At the LDA level, a neutral silicon vacancy defect (site 2 of 2) in Ge₂SiN₄ in Pm, No. 6 (42-atom host supercell) (remark: doubtful: the moment doesn't fit the electron count, so bands are partly filled on this k-mesh) shows a calculated largest gap near E_F of 2.312 eV and a calculated energy of the lowest unoccupied state relative to the highest occupied state of 0.000 eV.
At the GGA-PBE level, a neutral oxygen vacancy defect (next to 3 Zr) in Zr₃SiO₈ in Cmmm, No. 65 (24-atom host supercell) shows a calculated largest gap near E_F of 1.169 eV and a calculated energy of the lowest unoccupied state relative to the highest occupied state of 0.339 eV.
At the GGA-PBE level, a neutral interstitial oxygen atom in t-selenium (27-atom host supercell) shows a calculated largest gap near E_F of 0.952 eV and a calculated energy of the lowest unoccupied state relative to the highest occupied state of 0.952 eV. Experiment gives undoped Se (P3121) a band gap of 1.8 eV (298 K).
According to HSE06@PBE, carbon substituting for nitrogen (site 4 of 8) in GeHf₅N₈ in Pm, No. 6 (with 12.5% carbon) (remark: doubtful) has a calculated largest gap near E_F of 1.999 eV.
According to PBE+D3, a neutral K vacancy in perovskite KMgF3 in Pm-3m (40-atom cell) has a calculated largest gap near E_F of 7.390 eV and a calculated energy of the lowest unoccupied state relative to the highest occupied state of 0.000 eV.
According to GGA-PBEsol, a neutral O vacancy (site 3 of 3) in Ta2O5 in Pbam (28-atom cell) has a calculated largest gap near E_F of 2.098 eV and a calculated energy of the lowest unoccupied state relative to the highest occupied state of 0.991 eV. Measurements on undoped Ta2O5 (phase not stated) find a band gap of 4.0 eV.
According to HSE, oxygen substituting for nitrogen (next to 4 Sc) in InSc₂N₃ in P3m1, No. 156 (with 16.7% oxygen) (remark: doubtful: the moment doesn't fit the electron count, so bands are partly filled on this k-mesh) has a calculated largest gap near E_F of 1.758 eV, a calculated energy of the lowest unoccupied state relative to the highest occupied state of 0.000 eV, a total spin moment m_s of the cell of 0.856 Bohr magnetons and a largest on-site spin moment of 0.293 Bohr magnetons.
According to HSE06@PBE, a neutral silicon vacancy defect in silicon dioxide in Ima2, No. 46 (36-atom host supercell) has a calculated largest gap near E_F of 3.511 eV, a calculated energy of the lowest unoccupied state relative to the highest occupied state of 0.982 eV, a total spin moment m_s of the cell of 4 Bohr magnetons and a largest on-site spin moment of 0.559 Bohr magnetons. In experiments on undoped SiO2 (quartz, P3121), the band gap is 9.0 eV (approximate).